DFT results

Within rev-vdW-DF2, SiHCl2 adsorbed on Si-terminated CoSi2(111) precovered with 2.7 Me-amd per nm² (1.49 nm² cell, Me-amd: N,N'-dimethylacetamidinate) (remark: the layer has a lower arrangement that the search missed) is found to have a q_Bader(ads) of -0.56 e, a change in work function due to adsorption of 0.62 eV and a highest-frequency harmonic mode of the adsorbate of 2143 cm^-1. Within rev-vdW-DF2, atomic H adsorbed on Ru(10-15) precovered with 23.6 B per nm² (1.35 nm² cell) (remark: the search may have missed a lower arrangement of the layer) is found to have a q_Bader(ads) of -0.50 e, a change in work function due to adsorption of -0.01 eV and a highest-frequency harmonic mode of the adsorbate of 2414 cm^-1. MeOH adsorbed on bare Si(111), with adatoms and rest atoms (2×2) (coverage 0.65 per nm², intact) was studied in r²SCAN+rVV10, where its total Bader charge summed over the adsorbate atoms, net of nuclear charge equals -0.01 e and its E_vac(after adsorption) − E_vac(before adsorption) equals -1.03 eV.